First-principles data

| Crystal | Space group | System | Theory | Remark | Result |
|---|---|---|---|---|---|
| Al4GeO8 | C2/m, no. 12 | Ga replacing Ge | r2SCAN with HSE06 band edges | further charges may be stable | free-to-bound emission linewidth at 300 K (electron capture in charge state 0) 0.79 eV |
| AgBi4F13 | I-4, no. 82 | Sr replacing Ag | r2SCAN with HSE06 band edges | further charges may be stable | emission FWHM at 300 K for hole capture in charge state 0 0.79 eV |
| Cs2CdSn3Se8 | P212121, no. 19 | Co replacing Sn, site 4a at 0.23 0.43 0.98 | r2SCAN+rVV10 with HSE06 band edges | - | free-to-bound emission linewidth at 300 K (electron capture in charge state +1) 0.38 eV |
| In4AsP3 | Amm2, no. 38 | P vacancy defect, site 4d at 0 0.25 0.62 | r2SCAN+rVV10 with HSE06 band edges | further charges may be stable | emission FWHM at 300 K for hole capture in charge state -1 0.25 eV |
| calcium orthostannate (Ca2SnO4) | Pbam, no. 55 | Sn self-interstitial | HSE | further charges may be stable | emission FWHM at 300 K for hole capture in charge state +3 0.80 eV |
| rhodium trifluoride (RhF3) | R-3c, no. 167 | Li at an interstitial site | r2SCAN with HSE06 band edges | further charges may be stable | emission FWHM at 300 K for hole capture in charge state 0 0.34 eV |
| CdBe2Se3 | Fdd2 | interstitial Be | r2SCAN with HSE06 band edges | - | emission FWHM at 300 K for hole capture in charge state +1 0.56 eV |
| cubic barium fluoride | - | S replacing F | r2SCAN with HSE06 band edges | further charges may be stable | emission FWHM at 300 K for hole capture in charge state -1 0.61 eV |